AuTa₄C₂As (P6̄m2) by r2SCAN meta-GGA (remark: metallic, and in good metals electrons carry most of the heat) → electronic thermal conductivity LσT at 300 K (Wiedemann–Franz) 25 W/mK, Pugh's ratio B/G 1.94, speed of longitudinal sound waves 5.17 km s⁻¹, transverse wave speed c_T 2.86 km s⁻¹, mean sound velocity v_m 3.19 km s⁻¹, Debye temperature 389 K, minimum lattice thermal conductivity κ_min 1.0 W/mK
ZrLaGe₃ (P6₃/mmc) by r2SCAN meta-GGA → mean atoms-in-molecules (AIM) charge on La 1.58 e, mean atoms-in-molecules (AIM) charge on Zr 1.28 e, mean atoms-in-molecules (AIM) charge on Ge -0.95 e
Rh₂NiZr₃ (Cmmm) by r2SCAN meta-GGA → worst-axis resistivity scaling figure of merit ρ_0 × λ 9.69 ×10⁻¹⁶ Ω m²
ScH₂Br₃ (P6₃/mmc) by r²SCAN+rVV10 shifted to the HSE06 gap → lowest photon energy with direct absorption coefficient α_dir ≥ 1 μm⁻¹ 3.49 eV, theoretical absorption edge offset above E_g 0.48 eV, lowest photon energy with direct absorption coefficient α_dir ≥ 10 μm⁻¹ 3.84 eV, α_direct at λ = 589 nm 0.00 per μm, photovoltaic efficiency limit of a 0.5 μm film from direct optical transitions 1.1 %